DFT results

SevenNet-0 (machine-learned potential) run on RuNi3Ag3Al in R3m finished: V/N = 14.2 A^3/atom
r²SCAN run on rhombohedral Al4GaP4As in R3m finished: V/N = 20.9 A^3/atom
SevenNet-0 (machine-learned potential) run on ErMg2La in Fm-3m finished: V/N = 28.7 A^3/atom
r²SCAN run on Ta4Pd in I4/m, at 5 GPa finished: V/N = 17.0 A^3/atom